DFT results

[DFT-r2SCAN] Ag₃FeF₈ [No. 1], (100) surface plane, outermost layer 4 F, subsurface Ag₂Fe and, on the other side, outermost layer Ag, subsurface F: mean surface energy γ = 0.15 J/m2, azimuthally averaged mean surface stress (tensile > 0) = -0.3 N/m
[DFT-r2SCAN] Sc3AsTe [P21/m], (10-1) surface, ending in Te over Sc: isotropic part of the surface stress tensor (positive for tension) = 0.9 N/m
[DFT-HSE06] ordered Hf₀.₅Ti₀.₅O₂ [No. 65], (100) surface plane, outermost layer O, subsurface HfTiO₂, from the bulk band edges: CBM depth below vacuum = 4.96 eV
[r²SCAN+rVV10] Sn0.733Y0.267Te [Fm-3m], random alloy (remark: The cell didn't keep the structure that is given, since its atoms moved up to 1.8 Å from their sites and it was strained by 9%, so its values are those of a distorted form): avg. interatomic distance for bonded Sn–Te pairs = 3.38 Å, avg. interatomic distance for bonded Y–Te pairs = 3.11 Å